First-principles data

* CdZnSSe (space group P6$_3$mc, No. 186): DFT (LDA) formation enthalpy -0.7 eV atom⁻¹
* Sn5C3Si2 (space group Cm): optB86b-vdW average DOS within approximately ±0.2 eV of the Fermi level 0.130 states/eV per atom